Calculated properties

Compound, Symmetry, Case, Theory, Remark, cut-off frequency below which phonon modes account for 50% of the lattice heat conduction [THz], Mean free path below which phonons carry 50% of the heat [nm]
3C-SiC, F-43m, "interstitial Ni, charge +1, 1 unpaired electron, no free-carrier scattering, 1e20 defects/cm³, 300 K, relaxation-time approximation", HSE06 (partly with r2SCAN force constants) + T-matrix and Boltzmann transport, the same calculation in r2SCAN missed its lab check on dopants that give free carriers; the defect's scattering is probably a little low; leaves out scattering by the defect's spin or reorientation; may not be converged in the phonon mesh, 2.3, 1300
monoclinic ZrO2, -, "C_O center, threefold O site, charge -2, no free-carrier scattering, 1e20 defects/cm³, 300 K, relaxation-time approximation", HSE06 (partly with r2SCAN force constants) + T-matrix and Boltzmann transport, the same calculation in r2SCAN missed its lab check on dopants that give free carriers; the defect's scattering is probably a little low; the host's anharmonic force constants fit less well than usual, 2.8, 22
bixbyite In2O3, Ia-3, "Zn on In's site, C2-symmetric In site, neutral, 1 unpaired electron, 1e20 defects/cm³, 300 K, relaxation-time approximation", PBEsol (partly with r2SCAN force constants) + T-matrix and Boltzmann transport, the same calculation in r2SCAN missed its lab check; leaves out scattering by the defect's spin or reorientation; the change in the bonds probably reaches beyond the atoms calculated; sensitive to a small gap between the defect's levels, 1.5, 130
rutile SnO2, -, "Mg_Sn center, charge -1, 1 unpaired electron, no free-carrier scattering, 1e20 defects/cm³, 300 K, relaxation-time approximation", r2SCAN + T-matrix and Boltzmann transport, this method missed its lab check on dopants that give free carriers; the defect's scattering is probably a little low; leaves out scattering by the defect's spin or reorientation; the change in the bonds probably reaches beyond the atoms calculated; sensitive to a small gap between the defect's levels, 2.4, 81
diamond cubic Si, Fd-3m, "S on Si's site, neutral, 1e20 defects/cm³, 300 K, relaxation-time approximation", HSE06 (partly with r2SCAN force constants) + T-matrix and Boltzmann transport, "the same calculation in r2SCAN missed its lab check; rough, as its electronic state depends on the k-points; the force constants are rough", 1.3, 1000
alpha-Ga2O3, #167, "Si_i center, charge +4, no free-carrier scattering, 1e20 defects/cm³, 300 K, relaxation-time approximation", r2SCAN + T-matrix and Boltzmann transport, this method missed its lab check on dopants that give free carriers; the defect's scattering is probably a little low, 2.2, 67
zinc-blende AlP, F-43m, "La on Al's site, neutral, 1e20 defects/cm³, 300 K, relaxation-time approximation", PBEsol (partly with r2SCAN force constants) + T-matrix and Boltzmann transport, "the same calculation in r2SCAN missed its lab check; from a small supercell, whose images affect the defect strongly", 3.8, 69
monoclinic HfO2, #14, "B_Hf center, charge +3, B relaxed off the site, like an interstitial beside a vacancy, no free-carrier scattering, 1e20 defects/cm³, 300 K, relaxation-time approximation", r2SCAN + T-matrix and Boltzmann transport, this method missed its lab check on dopants that give free carriers; the defect's scattering is probably a little low; the host's anharmonic force constants fit less well than usual, 2.0, 32